At the r2SCAN ΔSCF on r2SCAN+rVV10 geometries level, a surface Hf atom (bonded to 6 O, and to O of the adsorbate; 1.3 Å below the adsorbate-free surface's top heavy atom) beside intact adsorbed CF3COOH on bare monoclinic HfO2(-111) (coverage 0.76 per nm²) (remark: its lab check passed, but had no case like this; at best metastable, as a reacted form is lower; a bond of the surface opens; less sure for a transition metal in a compound) shows a Hf 4f7/2 binding energy shift relative to the substrate peak of 0.15 eV, a Hf 4f7/2 initial-state shift vs. the substrate line of 0.01 eV and a relaxation contribution to the Hf 4f7/2 chemical shift with respect to the substrate peak of 0.14 eV.